DFT (r2SCAN) run on wurtzite AlN, H-for-N substitution (H(N)), charge q = 0, off-site relaxation of H, quasi-interstitial beside the vacant site finished: H self-force constant along the softest principal axis = 3.8 eV/Å², intermediate principal value of the onsite force-constant tensor Φ_ii of the hydrogen atom = 4.4 eV/Å², on-site force constant of H along the stiffest direction = 17.9 eV/Å²